Simulation summary

We ran HSE06 + transition-state theory with a kT/h prefactor on a Si dangling bond (backed by one Ge, one O and one Si) near the interface of HfO2/SiO2 on Si0.5Ge0.5(001) strained to Si (0.4 Å into the Si0.5Ge0.5 from interface 4, the lower (001) face of Si0.5Ge0.5 against SiO2, total charge 0, reaction: among the atoms of Si• + HF, a step that breaks Hf-F and forms Si-F) (remark: one path at one site in one model; a more direct path may be much lower; the products have a lower arrangement; not checked against measurements) and found that its log10 k_rev [s⁻¹] at 125 °C is 3.0 and its log10 k_rev [s⁻¹] at 400 °C is 7.3.